Simulation summary

Crystal	Functional	Result
Σ13(134) grain boundary in Ir with C at interstitial site 3, F at the roomy substitutional site and N at the tight substitutional site	r²SCAN (on a learned potential's structure, coarse mesh)	segregation energy normalized by the number of defects -0.74 eV; E$_{GB}$ 0.92 J m⁻²
O–Si(IV)–O hop of carbon around site 100 (∠Si–O–Si = 140° and 138°) in model B of amorphous SiO$_{2}$ at an applied strain of +0.2%	HSE06	E$_{mig}$ 3.08 eV